Computed values

When a neutral S monovacancy (VS) in a sheet of Hf₃S₃Se₂Te (36-atom cell) is calculated with HSE (remark: doubtful), the electron affinity is 4.52 eV. When the (010) surface plane of Ag₄SiSe₄ in Cm, No. 8 (8.8 Å film) is calculated with HSE, the electron affinity is 5.11 eV. We ran HSEsol on the (11-20) surface plane of Cs₂NaFeH₆ in P-3m1, No. 164 (12.3 Å film) (remark: doubtful: this k-mesh is coarse for a metal) and found that its electron affinity is 1.37 eV. When an isolated sheet of vanadium diselenide (VSe₂) in P-6m2, No. 187 (4 layers) is calculated with r2SCAN+D3(BJ), the electron affinity is 5.27 eV. We ran HISS on the (100) surface of ZnIn2GeN4 in I-42m (4.8 Å film) and found that its electron affinity is 6.33 eV. When the (100) surface plane of Sc₂S₂Se in Immm, No. 71 (11.1 Å film) is calculated with GAM, the electron affinity is 3.87 eV. We ran HSE on the (11-20) surface of MgCuP in P63mc (11.8 Å film) and found that its electron affinity is 2.69 eV. We ran HISS on the (001) surface plane of beryllium diphosphide (BeP₂) in C2/c, No. 15 (11.2 Å film) and found that its electron affinity is 3.38 eV. We ran HSE on an isolated sheet of WMoTe₄ in Cmm2, No. 35 (3 layers) and found that its electron affinity is 3.63 eV. We ran GGA-PBEsol on the (100) surface plane of AgHg₂AlS₄ in I-42m, No. 121 (5.8 Å film) and found that its electron affinity is 4.27 eV. When the (110) surface of Hg2SeTe in I-42d (9.0 Å film) is calculated with HSEsol, the electron affinity is 4.35 eV. We ran HSEsol on the (110) surface plane of Ba₂MgBi₂ in Cmc2₁, No. 36 (4.8 Å film) and found that its electron affinity is 2.14 eV. When the (010) surface of InAl2P2As in Cm (4.0 Å film) is calculated with HSE, the electron affinity is 3.43 eV. We ran HISS on the (11-20) surface plane of BaOsF₆ in R-3m, No. 166 (3.8 Å film) and found that its electron affinity is 3.75 eV. When the (100) surface plane of Ag₂S₃ in Fdd2, No. 43 (12.0 Å film) is calculated with r²SCAN, the electron affinity is 4.35 eV. We ran r²SCAN on the (110) surface plane of Ba₂CaRuO₆ in Fm-3m, No. 225 (5.9 Å film) (remark: not the ground state) and found that its electron affinity is 3.53 eV. When the (010) surface plane of scandium(III) telluride (Sc₂Te₃) in P2₁/m, No. 11 (6.1 Å film) is calculated with LDA, the electron affinity is 4.69 eV. We ran rMS-RPBEl on the (100) surface plane of SrScIn in P4/nmm, No. 129 (12.3 Å film) and found that its electron affinity is 2.95 eV. When the (11-20) surface of Na4CdAs2 in R-3m (12.8 Å film) is calculated with LDA, the electron affinity is 3.61 eV. We ran r²SCAN on the (100) surface plane of GaAlSb₂ in Pca2₁, No. 29 (15.0 Å film) and found that its electron affinity is 4.27 eV. When the (100) surface plane of Zn₃SSeTe in Imm2, No. 44 (8.1 Å film) is calculated with r2SCAN+D3(BJ), the electron affinity is 3.53 eV. When the (10-10) surface plane of thorium nitride fluoride (ThNF) in R-3m, No. 166 (3.4 Å film) is calculated with HSE, the electron affinity is 3.19 eV. We ran r²SCAN on the (100) surface plane of BaLaNiRuO₆ in I-4, No. 82 (11.1 Å film) and found that its electron affinity is 4.60 eV. When the (100) surface plane of MgHg₂SSe₂ in Cmc2₁, No. 36 (12.7 Å film) is calculated with r²SCAN, the electron affinity is 4.61 eV.